Crystal & Symmetry & Method & Result & lab value \\
\hline
Li12Ag6In & R-3 & r2SCAN & density 4.44 g/cm³; energy above competing phases 16 meV/atom; cohesive energy 2.20 eV/atom; states at Fermi level 0.32 per eV per atom & - \\
OsAsSe & P2$_{1}$/c, monoclinic & r2SCAN & density 10.59 g/cm³; energy above competing phases -67 meV/atom; cohesive energy 4.85 eV/atom & density = 10.77 g/cm³ (arsenopyrite type, 298 K, X-ray density) \\
aluminum orthophosphate (AlPO$_{4}$) & Cmcm, orthorhombic & r2SCAN+rVV10 & density 3.53 g/cm³; energy above competing phases 27 meV/atom; cohesive energy 5.98 eV/atom & AlPO4 (rhombohedral): density = 2.56 g/cm³ (298 K) \\
CoSc$_{8}$Al$_{7}$F$_{48}$ & R$\bar{3}$, rhombohedral & PBE0 & density 2.84 g/cm³; energy above competing phases 3 meV/atom & - \\